First-principles data

CaZn7O8 [P3m1] by DFT (r2SCAN) -> lattice thermal conductivity in its best direction at 300 K by the Boltzmann equation in r2SCAN 13.91 W/(m K)